- CoSi (space group P2_13), one Cl atom captured by the Co monovacancy, chlorine with 5 Si and 2 Co in its coordination shell: PBEsol on rescaled r2SCAN geometries (remark: not checked against measurements; the small cell strains the interstitial, raising its energy) Eb of interstitial Cl to the vacancy (no ZPE, Eb > 0 for attraction) 3.78 eV, trapping energy of interstitial chlorine at the vacancy (positive if trapping is favourable, including r2SCAN zero-point energy) 3.81 eV